When Ag3BiSe4 in I-42m is calculated with r2SCAN, the near-Fermi-level density of states (DOS, window half-width ≈ 0.4 eV) is 0.549 states/eV per atom.

We ran r2SCAN+rVV10 on Al incorporated on the Zn sublattice in PtAu2Zn in No. 99 (dopant: Al, 25%) and found that its near-Fermi-level density of states (DOS, window half-width ≈ 0.4 eV) is 0.281 states/eV per atom.

We ran HSE06 on Y incorporated on the La sublattice in SrLaNiO4 in No. 63 (1 out of 4) and found that its near-Fermi-level density of states (DOS, window half-width ≈ 0.4 eV) is 0.001 states/eV per atom, its net spin magnetic moment per cell is 4 Bohr magnetons and its max. atomic spin moment m_s is 1.619 Bohr magnetons.

When neutral antisite Sr on the Pt sublattice (4-fold site) in Sr2Pt3AuAs4 in No. 115 (40 atoms per supercell) is calculated with r2SCAN+SOC, the near-Fermi-level density of states (DOS, window half-width ≈ 0.4 eV) is 0.321 states/eV per atom.

We ran OFR2 on a neutral vacancy on the Mg sublattice (next to 12 Mg) in Mg7Al in No. 139 (40 atoms per supercell) and found that its near-Fermi-level density of states (DOS, window half-width ≈ 0.4 eV) is 0.449 states/eV per atom.

When a neutral vacancy on the Y sublattice in Y3IrAl3SnGe in No. 143 (27 atoms per supercell) is calculated with LDA, the near-Fermi-level density of states (DOS, window half-width ≈ 0.4 eV) is 0.298 states/eV per atom.

When Na incorporated on the Si sublattice in Zr2Si (dizirconium silicide) in No. 140 (dopant: Na, 12.5%) is calculated with MS-PBEl, the near-Fermi-level density of states (DOS, window half-width ≈ 0.4 eV) is 0.638 states/eV per atom.

When a neutral vacancy on the Mg sublattice (site 3 of 3) in Mg5Au4Ge in No. 123 (40 atoms per supercell) is calculated with BEEF-vdW, the near-Fermi-level density of states (DOS, window half-width ≈ 0.4 eV) is 0.279 states/eV per atom.

When K2HfNbO6 in No. 225 is calculated with HISS, the near-Fermi-level density of states (DOS, window half-width ≈ 0.4 eV) is 0.385 states/eV per atom.

We ran TASK on a neutral vacancy on the Ga sublattice in ScHfPd4Ga2 in No. 187 (32 atoms per supercell) and found that its near-Fermi-level density of states (DOS, window half-width ≈ 0.4 eV) is 0.473 states/eV per atom.

When NbW3Co3NiGe4 in Pm is calculated with r2SCAN, the near-Fermi-level density of states (DOS, window half-width ≈ 0.4 eV) is 0.634 states/eV per atom and the mixing energy relative to NbW3Ni4Ge4 and NbW3Co4Ge4 in the Pm structure is 5.558 meV atom⁻¹.

When TiW2MoAl12 in No. 25 is calculated with HSE06, the near-Fermi-level density of states (DOS, window half-width ≈ 0.4 eV) is 0.288 states/eV per atom.

We ran PBEsol on Hf incorporated on the Zr sublattice (site 2 of 3) in Zr3Al2 in No. 136 (1 out of 24) and found that its near-Fermi-level density of states (DOS, window half-width ≈ 0.4 eV) is 1.026 states/eV per atom.

When Pt5GaBi in No. 123 is calculated with LDA (VWN), the near-Fermi-level density of states (DOS, window half-width ≈ 0.4 eV) is 0.438 states/eV per atom.

When Ba2LaYSe4 in P2/m is calculated with PBEsol, the near-Fermi-level density of states (DOS, window half-width ≈ 0.4 eV) is 0.387 states/eV per atom.

We ran r2SCAN+SOC on a neutral vacancy on the C sublattice in Ti3CAsN in No. 164 (48 atoms per supercell) and found that its near-Fermi-level density of states (DOS, window half-width ≈ 0.4 eV) is 0.412 states/eV per atom.

When a neutral C interstitial in TaTi3C4 in No. 221 (32 atoms per supercell) is calculated with HSE06, the near-Fermi-level density of states (DOS, window half-width ≈ 0.4 eV) is 0.197 states/eV per atom.

We ran HISS on Sr2YRh4Sb3 in P-4m2 and found that its near-Fermi-level density of states (DOS, window half-width ≈ 0.4 eV) is 0.438 states/eV per atom.

When rock-salt TiC in Fm-3m is calculated with HSE06, the near-Fermi-level density of states (DOS, window half-width ≈ 0.4 eV) is 0.089 states/eV per atom.

When As incorporated on the Se sublattice (site 3 of 6) in NbWMoSe6 in No. 8 (1 out of 18) is calculated with r2SCAN+SOC, the near-Fermi-level density of states (DOS, window half-width ≈ 0.4 eV) is 0.381 states/eV per atom.

When a neutral Ti vacancy in TiMn2 in Fd-3m (24-atom cell) is calculated with r2SCAN (remark: doubtful), the near-Fermi-level density of states (DOS, window half-width ≈ 0.4 eV) is 0.977 states/eV per atom, the spin polarisation in the vicinity of the Fermi level is 15.21 %, the net spin magnetic moment per cell is 14.25 Bohr magnetons and the max. atomic spin moment m_s is 1.880 Bohr magnetons.

When D03-ordered triiron aluminide is calculated with BEEF-vdW, the near-Fermi-level density of states (DOS, window half-width ≈ 0.4 eV) is 0.959 states/eV per atom, the spin polarisation in the vicinity of the Fermi level is -45.50 % and the max. atomic spin moment m_s is 2.410 Bohr magnetons. Experiment gives it an ordered moment of 2.14 μB (ordered bcc, for Fe, Fe site with eight Fe neighbours).

When Ag incorporated on the Ni sublattice in Y12Ni6Sn in No. 204 (1 out of 12) is calculated with r2SCAN, the near-Fermi-level density of states (DOS, window half-width ≈ 0.4 eV) is 0.792 states/eV per atom.

We ran PBEsol on a neutral Ga vacancy (4-fold site) in ZnGa5O8 in I-4m2 (28-atom cell) (remark: doubtful: it relaxed to a cell whose proportions differ from the given one's by over 8%) and found that its near-Fermi-level density of states (DOS, window half-width ≈ 0.4 eV) is 0.333 states/eV per atom.